{"compound": "m-HfO2", "system": "substitutional Ti impurity at the Hf site complexed with a substitutional Si impurity at the Hf site, charge -1, spin 1/2, about C1 symmetry, nucleus: O with 1 Ti at 2.01 Å and 2 Hf at 2.06 to 2.10 Å, 2.01 Å from the atom with the most spin", "method": "HSE06", "¹⁷O principal hyperfine coupling constant (smallest in magnitude) [MHz]": 0.02, "¹⁷O principal hyperfine coupling constant (middle by magnitude) [MHz]": 5.38, "principal component of A(¹⁷O) with the largest absolute value [MHz]": 7.79, "A_iso^core(¹⁷O) [MHz]": -0.33}
{"compound": "alpha-Al2O3", "space_group": "R-3c", "system": "Hf on Al's site next to interstitial O, charge 0, spin 1/2, about C1 symmetry, nucleus: O with 4 Al at 1.86 to 1.98 Å, 2.27 Å from the atom with the most spin", "method": "HSE06", "remark": "this charge is never the stable one", "¹⁷O principal hyperfine coupling constant (smallest in magnitude) [MHz]": -14.8, "¹⁷O principal hyperfine coupling constant (middle by magnitude) [MHz]": -14.8, "principal component of A(¹⁷O) with the largest absolute value [MHz]": -34.6, "A_iso^core(¹⁷O) [MHz]": 4.94}
{"compound": "monoclinic ZrO2", "space_group": "P21/c", "system": "Cr on Zr's site, charge -2, spin 2, about C1 symmetry, nucleus: O with 2 Zr at 1.96 to 1.97 Å, 2.66 Å from the atom with the most spin", "method": "HSE06", "¹⁷O principal hyperfine coupling constant (smallest in magnitude) [MHz]": -3.57, "¹⁷O principal hyperfine coupling constant (middle by magnitude) [MHz]": -3.61, "principal component of A(¹⁷O) with the largest absolute value [MHz]": -6.25, "A_iso^core(¹⁷O) [MHz]": 0.35}